DFT results

[PBEsol] FeTaO4 (F222), +1.6% uniaxial strain along [100], other dimensions held: mean distance to the nearest neighbour = 1.975 Å, shortest distance from Fe to its first shell of neighbours = 1.982 Å, longest distance from Fe to its first shell of neighbours = 2.121 Å
[PET-OMAD-S (machine-learned potential)] TaVN2 (P-6): lowest optical phonon at the zone centre (negative if imaginary) = 167.6 cm⁻¹
[PBEsol] Ba2FeSnO6 (P4/mmm, #123) (remark: doubtful): density of states within about 0.2 eV of the Fermi level = 0.103 states/eV per atom, spin polarisation near the Fermi level = 4.45 %
[r2SCAN] Hf2SnS3Se3, sheet: electron affinity = 5.47 eV
[GFN1-xTB (tight binding)] Ti3Se5S, two-dimensional (2D) nanosheet, in-plane εxx = εyy = +1%: energy relative to the unstrained cell = 0.898 meV/atom, mean in-plane stress, positive in tension = 0.417 N/m
[PBEsol] NaGaO2 (R-3m): mean electron effective mass = 0.30 electron masses
[r2SCAN] NbMoRh6 (P-6m2): formation energy = -0.42 eV per atom
[HSE06@PBE] Cs4PbSnSe6 (Cm), +3% biaxial strain in the (001) plane, other dimensions held: calculated smallest direct gap = 1.928 eV
[MACE-MPA-0 (machine-learned potential)] Li2FeO2 (P-3m1, #164): volume = 9.3 Å³ per atom
[PBE] BiSbTe3, two-dimensional (2D) nanosheet: ionization potential = 5.22 eV
[PBE] ordered Si0.5Ge0.5 (P3m1, #156), at 4 gigapascals: lattice constant a = 3.899 Å, lattice constant c = 12.79 Å, density = 3.973 g/cm³, mean distance to the nearest neighbour = 2.371 Å, shortest distance from Ge to its first shell of neighbours = 2.388 Å, longest distance from Ge to its first shell of neighbours = 2.458 Å
[PBEsol] sulvanite Cu3NbSe4 (P-43m, #215): volume = 21.9 Å³ per atom
[SevenNet-l3i5 (machine-learned potential)] GeSi4 (R3m), +1.5% uniaxial strain along [11-20]: volume = 21.2 Å³ per atom
[PBE] ordered Sn0.4Si0.6 (Imm2, #44), shear strain of +1.5% between the [100] and [001] directions: mean distance to the nearest neighbour = 2.530 Å, shortest distance from Sn to its first shell of neighbours = 2.593 Å, longest distance from Sn to its first shell of neighbours = 2.804 Å
[PBE] Ba2PbSnO6 (P4/mmm, #123), under biaxial strain of +3% in the (001) plane, other dimensions fixed: energy relative to the unstrained cell = 20.98 meV/atom, mean in-plane stress, positive in tension = 6.819 GPa
[PBEsol] Pb2HfSnO6 (P4mm, #99), P4mm ordered phase, 67% dissimilar pairs: volume = 13.9 Å³ per atom
[PBEsol] Ni2GeSi (P21/m), +0.8% biaxial strain in the (100) plane: lattice constant a = 5.139 Å, lattice constant b = 3.440 Å, lattice constant c = 5.685 Å, density = 7.207 g/cm³, mean distance to the nearest neighbour = 2.293 Å, shortest distance from Ge to its first shell of neighbours = 2.332 Å
[PBE] antiperovskite ZnCo3C, magnetic ordering: ferromagnetic: net magnetic moment = 0.21 μB per atom
[PBE] BiInAsSb (R3m) (remark: doubtful): mean Fermi velocity = 9.129 10⁵ m/s
[LAK] Pd4AuAgSn4 (Pm, #6): density of states within about 0.2 eV of the Fermi level = 0.303 states/eV per atom
[LDA] ordered Sn0.25Si0.75C (P-43m, #215), uniaxially strained by +1% along [111], zero transverse strain: calculated band gap = 1.66 eV
[PBEsol] tetragonal PtS, -1% biaxial strain parallel to (001): lowest optical phonon at the zone centre (negative if imaginary) = 107.1 cm⁻¹
[LDA] Sr2ZrSnO6 (P4mm, #99) (remark: doubtful: it includes the strain energy of another functional's geometry): formation energy = -3.18 eV per atom
[PBE0@PBE] CaCN2 (R-3m), +1% biaxial strain in the (0001) plane, other dimensions held: calculated band gap = 5.53 eV
[PBE] Co2AlBi (P21), +0.5% uniaxial strain along [010]: volume = 15.2 Å³ per atom
[PBEsol] AuIn (P3m1, #156): volume = 22.4 Å³ per atom
[HSE06] 3R-MoS2, uniaxially strained by +0.8% along [11-20]: calculated smallest direct gap = 2.214 eV
[PBE] Y2MgZrO6 (P21/c, #14): volume = 12.4 Å³ per atom
[revPBE+D3(BJ)] InTlSe2 (I4/mcm, #140), +1.5% biaxial strain parallel to (001): density of states within about 0.2 eV of the Fermi level = 0.254 states/eV per atom
[PBE+D3(BJ)] NbTaSe2Te2 (P-6m2), at 3 GPa: volume = 22.0 Å³ per atom
[PBEsol] K2TaNbO6 (Pm, #6), under biaxial strain of -4.5% in the (001) plane, other dimensions fixed: calculated smallest direct gap = 2.509 eV
[PBEsol] KEuNi2As2 (P-3m1): density = 5.975 g/cm³, mean distance to the nearest neighbour = 2.622 Å, lattice constant a = 3.986 Å, lattice constant c = 9.259 Å, mean distance from the Ni site to its 3 nearest neighbours = 2.301 Å